Calculated properties

triclinic C<sub>16</sub>H<sub>12</sub>FNO<sub>2</sub>S [#2]
functional: r²SCAN+rVV10
mean Bader basin volume (C): 10.5 Å³
mean Bader basin volume (H): 6.2 Å³
mean Bader basin volume (O): 17.6 Å³
mean Bader basin volume (N): 22.5 Å³
mean Bader basin volume (S): 5.4 Å³
mean Bader basin volume (F): 14.4 Å³